DFT results

formula  space group  case  functional  Sb isomer shift relative to InSb [mm/s]  quadrupole coupling eQV_zz at the Sb site [mm/s]  Vzz at the Sb nucleus [×10²¹ V/m²]  asymmetry parameter of the electric field gradient at Sb
Ba6SbI5  C2/m  121Sb Mössbauer spectrum  r2SCAN+rVV10  1.10  -0.24  0.56  0.35